Calculated properties

Formula & Space group & Case & Method & Computed band gap [eV] \\
\hline
Hf$_{2}$TiMoN$_{4}$ & P4mm & at 6 GPa & LAK & 0.00 \\